Simulation summary

| Formula | Symmetry | Case | Functional | Remark | Electron affinity [eV] |
|---|---|---|---|---|---|
| Ge2SeTe | No. 26 | sheet, layer count 2 | r2SCAN+rVV10 | doubtful: the cells may differ in a second way, such as a distortion that only some of them made, so their differences needn't come from the stated change | 3.70 |
| Hg2ZnTe3(010) | No. 9 | 6.8 Å thick film | DFT (PBEsol) | - | 3.94 |
| Pb2STe | - | sheet | r2SCAN meta-GGA | doubtful | 2.93 |
| MgBeCd2Te4(010) | No. 8 | 6.6 Å thick film | DFT (PBEsol) | - | 3.75 |
| SrMg2O3(010) | No. 71 | 8.3 Å thick film | PBEsol+D3 | - | 1.28 |
| CsCaMnCl6(100) | No. 5 | 10.4 Å thick film | DFT (PBEsol) | - | 5.81 |
| Ge3SSeTe(010) | No. 8 | 7.9 Å thick film | rev-vdW-DF2 | - | 4.26 |
| CaZrO3 | - | (010) film, thickness ≈ 10 Å, indices referred to the ordered cell, Sr substituted for the outermost Ca | HISS | - | 0.88 |
| CsY2TlSe4 | P-6m2 | (11-20) surface, 10.3 Å film | DFT (PBEsol) | - | 2.54 |
| Pt2S3Se | - | Te substituting for S (site 1 of 3) in a sheet, 8.33% Te | HLE17 | doubtful | 5.62 |
| Cd5S3Te2 | R3m | (11-20) surface, 4.3 Å film | HISS | - | 3.27 |
| Rb2TlBr3(100) | No. 71 | 9.5 Å thick film | AM05 | - | 1.15 |
| BaAg2HfSe4(100) | No. 23 | 10.0 Å thick film | DFT-LDA | - | 5.20 |
| SrSnS2 | P21/m | (010) surface, 6.2 Å film | HSE12s | - | 3.67 |
| ZrSnS4 | No. 11 | sheet, 1 monolayer | DFT-LDA | - | 5.49 |
| MoO2Cl2 | - | N on the O site (site 2 of 2) in a sheet, 12.5% N doping | r2SCAN meta-GGA | - | 7.53 |
| Cd5OS4(100) | No. 119 | 8.1 Å thick film | optPBE-vdW | doubtful: the cells may differ in a second way, such as a distortion that only some of them made, so their differences needn't come from the stated change | 4.78 |
| GeS | - | sheet | DFT (PBEsol) | doubtful | 4.06 |
| MgTe | Pmmn | (010) surface, 21.0 Å film | r2SCAN meta-GGA | - | 2.96 |
| KLaS2(11-20) | No. 166 | 10.6 Å thick film | HSE12s | - | 1.90 |
| Mo2S3Te | No. 12 | sheet, layer count 3 | rVV10 | doubtful | 3.98 |
| Sc2As2STe5 | - | sheet | DFT (PBEsol) | doubtful | 4.44 |
| Cs2PbSbH(010) | No. 11 | 13.9 Å thick film | HISS | - | 2.64 |
| WSTe | - | neutral S vacancy defect in a sheet, supercell size: 36 atoms | HSE06 hybrid DFT | - | 3.88 |
| Mg2Cd2Se3Te(11-20) | No. 160 | 10.8 Å thick film | r2SCAN meta-GGA | - | 3.73 |
| MgZn2O3 | P-3m1 | (10-10) surface, 5.2 Å film | HSE12s | - | 4.48 |
| SnGe2(001) | No. 141 | hydrogen-terminated film, 9.0 Å thick | r2SCAN+D3(BJ)+SOC | - | 3.99 |
| InAl5As6(100) | No. 5 | 6.1 Å thick film | DFT (PBEsol) | - | 4.94 |
| In3Al2P3Sb2(010) | No. 8 | 8.4 Å thick film | DFT (PBEsol) | - | 4.08 |
| HfZrSnS6 | R3 | sheet, 3 layers | HSE06+D3 | - | 5.69 |
| Cs2Al2P2S(010) | No. 12 | 5.9 Å thick film | r2SCAN+SOC | - | 2.05 |
| Hg4ZnSe4Te(100) | No. 44 | 8.6 Å thick film | PBEsol+D3(BJ) | - | 4.51 |